DFT results

## SiO2 on Si(001) under 1.5% biaxial compression, Si atom (bonded to 3 O at 1.62 to 1.64 Å and 1 Si at 2.39 Å; 1.5 Å from the defect's centre; 1.3 Å into the amorphous SiO2 from the interface) at an O vacancy (charge 0; 2.7 Å into the amorphous SiO2 from the interface) in a stack
PBEsol ΔSCF on HSE06 geometries results
remark: atoms' shifts narrowly missed their lab check; one small model of the interface; the frozen core made Si's shifts 12% too large in test molecules
E_B(Si 2p, with defect) − E_B(Si 2p, same atom without defect): -0.58 eV
initial-state Si 2p binding energy shift relative to the same atom in the defect-free structure: -0.17 eV
final-state contribution to the Si 2p core-level shift relative to the same atom without the defect: -0.41 eV

## Si₃N₄ with an overlayer of SiO₂, Si atom (bonded to 3 N at 1.79 to 2.07 Å; 3.5 Å from the defect's centre; 6.2 Å into the amorphous Si3N4 from the other interface) at an N vacancy (charge -3; 4.6 Å into the amorphous Si3N4 from the interface) in a stack
HSE06 ΔSCF results
remark: atoms' shifts narrowly missed their lab check; one small model of the interface; atoms move off their sites; the frozen core made Si's shifts 12% too large in test molecules; not converged with the cell's size
Si 2p core-electron binding energy shift (ΔCEBE), zeroed at the interior average of the amorphous Si₃N₄ film without the defect: -3.20 eV

## nitrided 4H-SiC/SiO₂ stack with (0001) and (000-1) interfaces, Si atom (bonded to 3 O at 1.60 to 1.62 Å and 1 N at 1.86 Å; 2.4 Å from the defect's centre; 2.6 Å into the amorphous SiO2 from the interface at the Si face (0001) of 4H-SiC) at interstitial H (charge +1; 1.4 Å into the amorphous SiO2 from the interface at the Si face (0001) of 4H-SiC) in a stack
HSE06 ΔSCF results
remark: atoms' shifts narrowly missed their lab check; one small model of the interface; the frozen core made Si's shifts 12% too large in test molecules; includes this model's interface dipole
Si 2p core-level shift relative to the mean binding energy inside defect-free 4H-SiC: 3.36 eV

## 4H-silicon carbide in P6₃mc, Sc atom occupying a Si lattice site, 4H polytype, charge -1, on the Si site with 4 C at 1.88 to 1.89 Å, atom: Si with 4 C at 1.82 to 1.90 Å, 3.1 Å from the defect
PBEsol ΔSCF on r²SCAN geometries results
remark: such values missed their lab check; the frozen core may make Si's shifts 10 to 20% too large
Si 2p core-level shift relative to the same site in the perfect crystal: -0.49 eV
Si 2p core-level shift with respect to the site-averaged pristine bulk value: -0.51 eV

## SiO2 on Si0.5Ge0.5(001) strained to Si, Si atom (bonded to 1 H at 1.46 Å and 3 O at 1.63 to 1.65 Å; bonded to the added H; 2.0 Å into the amorphous SiO2 from the interface) at interstitial H (charge -1; 2.0 Å into the amorphous SiO2 from the interface) in a stack
PBEsol ΔSCF on HSE06 geometries results
remark: atoms' shifts narrowly missed their lab check; one small model of the interface; the alloy is an ordered stand-in; the frozen core made Si's shifts 12% too large in test molecules
E_B(Si 2p, with defect) − E_B(Si 2p, same atom without defect): -0.34 eV
initial-state Si 2p binding energy shift relative to the same atom in the defect-free structure: -0.83 eV
final-state contribution to the Si 2p core-level shift relative to the same atom without the defect: 0.49 eV

## orthorhombic-phase (100) Hf₀.₅Zr₀.₅O₂ on top of a-SiO₂, Si atom (bonded to 3 O at 1.62 to 2.17 Å and 1 H at 1.64 Å; bonded to the added H; 0.2 Å into the amorphous SiO2 from the interface) at an O vacancy with added 2 H (charge -2; 0.1 Å into the amorphous SiO2 from the interface) in a stack
r²SCAN ΔSCF on HSE06 geometries results
remark: atoms' shifts narrowly missed their lab check; one small model of the interface; the alloy is an ordered stand-in; the frozen core made Si's shifts 12% too large in test molecules
E_B(Si 2p, with defect) − E_B(Si 2p, same atom without defect): -2.43 eV

## Si₄O₅N₂-covered Si(001), Si atom (bonded to 1 H at 1.50 Å and 3 Si at 2.36 to 2.43 Å; bonded to the added H; 0.8 Å into the Si from the interface) at an O vacancy with added H (charge +1; 0.1 Å into the Si from the interface) in a stack
r²SCAN ΔSCF on HSE06 geometries results
remark: atoms' shifts narrowly missed their lab check; one small model of the interface; the frozen core made Si's shifts 12% too large in test molecules
E_B(Si 2p, with defect) − E_B(Si 2p, same atom without defect): -0.32 eV

## HfO₂/SiO₂ bilayer on (001)-oriented Si₀.₇₅Ge₀.₂₅ epitaxially strained to the Si lattice, Si atom (bonded to 1 H at 1.48 Å, 2 Si at 2.33 Å and 1 Ge at 2.38 Å; bonded to the added H; 1.6 Å into the Si0.75Ge0.25 from the Si0.75Ge0.25/SiO2 interface at the channel's upper face) at a Si vacancy with added 3 H (charge +1; 2.9 Å into the Si0.75Ge0.25 from the Si0.75Ge0.25/SiO2 interface at the channel's upper face) in a stack
PBEsol ΔSCF on HSE06 geometries results
remark: atoms' shifts narrowly missed their lab check; one small model of the interface; the alloy is an ordered stand-in; the frozen core made Si's shifts 12% too large in test molecules
E_B(Si 2p, with defect) − E_B(Si 2p, same atom without defect): 0.00 eV
initial-state Si 2p binding energy shift relative to the same atom in the defect-free structure: -0.05 eV
final-state contribution to the Si 2p core-level shift relative to the same atom without the defect: 0.05 eV

## HfO2/SiO2 on Si0.5Ge0.5(001) strained to Si, Si atom (bonded to 2 Si at 2.40 to 2.44 Å and 1 Ge at 2.46 Å; 0.0 Å from the defect's centre; 0.2 Å into the Si0.5Ge0.5 from the Si0.5Ge0.5/SiO2 interface at the channel's upper face) at a Si dangling bond (backed by two Si and one Ge) (charge -1; 0.2 Å into the Si0.5Ge0.5 from the Si0.5Ge0.5/SiO2 interface at the channel's upper face) in a stack
HSE06 ΔSCF results
remark: atoms' shifts narrowly missed their lab check; one small model of the interface; the alloy is an ordered stand-in; the frozen core made Si's shifts 12% too large in test molecules
E_B(Si 2p, with defect) − E_B(Si 2p, same atom without defect): -1.37 eV

## Si3N4 on Si(001), Si atom (bonded to 1 N at 1.82 Å and 2 Si at 2.36 to 2.45 Å; 3.2 Å from the defect's centre; 1.0 Å into the Si from the interface) at an N vacancy with added H (charge 0; 0.3 Å into the amorphous Si3N4 from the interface) in a stack
PBEsol ΔSCF on HSE06 geometries results
remark: atoms' shifts narrowly missed their lab check; one small model of the interface; atoms move off their sites; the frozen core made Si's shifts 12% too large in test molecules
Si 2p BE shift (zero at the mean line inside defect-free Si): 0.77 eV
Si 2p initial-state shift with respect to the average binding energy in the interior of the silicon without the defect: 0.89 eV
Si 2p BE shift due to core-hole screening, relative to the mean line inside the Si in the absence of the defect: -0.12 eV

## monoclinic HfO2(001) on amorphous SiO2, Si atom (bonded to 4 O at 1.62 to 1.66 Å; 2.7 Å from the defect's centre; 4.4 Å into the amorphous SiO2 from the interface) at an O vacancy (charge +2; 6.2 Å into the amorphous SiO2 from the interface) in a stack
PBEsol ΔSCF on HSE06 geometries results
remark: atoms' shifts narrowly missed their lab check; one small model of the interface; includes a wider rearrangement of the stack; atoms move off their sites; the frozen core made Si's shifts 12% too large in test molecules; not converged with the cell's size
Si 2p core-electron binding energy shift (ΔCEBE), zeroed at the interior average of the amorphous SiO₂ film without the defect: 0.90 eV
Si 2p core-level shift in the initial-state approximation, relative to the average for atoms inside the amorphous SiO₂ in the absence of the defect: 1.06 eV

## cubic yttria, Si atom occupying an Y lattice site adjacent to a H interstitial defect, charge +2, on the Y site with 6 O at 2.25 to 2.33 Å, atom: Si with 4 O at 1.68 to 1.69 Å, part of the defect
r²SCAN ΔSCF results
remark: such values missed their lab check; the frozen core may make Si's shifts 10 to 20% too large
Si 2p core-level shift with respect to Si_Y in the +1 charge state: 0.25 eV
initial-state contribution to the Si 2p core-level shift relative to substitutional Si on the Y site in charge state +1: 0.24 eV
final-state contribution to the Si 2p core-level shift relative to Si on the Y site in charge state +1: 0.01 eV

## GaN with SiO₂ films on its polar faces, Si atom (bonded to 3 O at 1.62 to 1.65 Å and 1 Si at 2.36 Å; 1.2 Å from the defect's centre; 5.0 Å into the amorphous SiO2 from the interface at the N face (000-1) of GaN) at an O vacancy (charge 0; 4.1 Å into the amorphous SiO2 from the interface at the N face (000-1) of GaN) in a stack
PBEsol ΔSCF on HSE06 geometries results
remark: atoms' shifts narrowly missed their lab check; one small model of the interface; the frozen core made Si's shifts 12% too large in test molecules
Si 2p core-electron binding energy shift (ΔCEBE), zeroed at the interior average of the amorphous SiO₂ film without the defect: -0.83 eV
Si 2p core-level shift in the initial-state approximation, relative to the average for atoms inside the amorphous SiO₂ in the absence of the defect: -0.40 eV
core-hole relaxation contribution to the Si 2p chemical shift vs. the defect-free a-SiO₂ interior average: -0.43 eV

## Si2N2O on Si(001), Si atom (bonded to 3 N at 1.64 to 1.85 Å and 1 O at 1.66 Å; 0.0 Å from the defect's centre; 3.6 Å into the amorphous Si2N2O from the interface) at a Si dangling bond (backed by two N and one O) (charge +1; 3.6 Å into the amorphous Si2N2O from the interface) in a stack
r²SCAN ΔSCF on HSE06 geometries results
remark: atoms' shifts narrowly missed their lab check; one small model of the interface; the frozen core made Si's shifts 12% too large in test molecules
E_B(Si 2p, with defect) − E_B(Si 2p, same atom without defect): 1.53 eV

## SiO2 on Si0.75Ge0.25(001) strained to Si, Si atom (bonded to 4 Si at 2.37 to 2.61 Å; 2.1 Å from the defect's centre; 6.6 Å into the Si0.75Ge0.25 from the interface) at a Ge vacancy (charge -2; 7.7 Å into the Si0.75Ge0.25 from the interface) in a stack
r²SCAN ΔSCF on HSE06 geometries results
remark: atoms' shifts narrowly missed their lab check; one small model of the interface; the alloy is an ordered stand-in; the frozen core made Si's shifts 12% too large in test molecules
Si 2p CLS vs. the mean BE in the defect-free Si₀.₇₅Ge₀.₂₅ interior: -0.94 eV